Sc₃Hf₂N₄ [C2/m, #12], (001) surface plane / DFT-r2SCAN / surface energy σ: 2.16 J/m^2
Be₆BN₄ [P3m1, #156], (011̄1) surface plane / DFT-r2SCAN / surface energy σ: 1.60 J/m^2
V₂ZnN [Cmcm, #63], (010) surface plane / DFT-PBEsol / surface energy σ: 1.87 J/m^2
Ni₆V₂O₉ [C2/m, #12], (310) surface plane / DFT-r2SCAN / surface energy σ: 1.10 J/m^2
Cu2HgSiTeS3 [Cm], (001) surface / DFT-r2SCAN (remark: perhaps lowered by a distortion) / surface energy σ: 0.58 J/m^2
FeCoB [Ima2, #46], (011) surface plane / DFT-r2SCAN / surface energy σ: 2.87 J/m^2
Y₂Cu₂O₅ [Pna2₁, #33], (110) surface plane / DFT-r2SCAN / surface energy σ: 1.12 J/m^2
TaMo₇Ge₄Si₁₂ [I4/mmm, #139], (101) surface plane / DFT-r2SCAN / surface energy σ: 2.10 J/m^2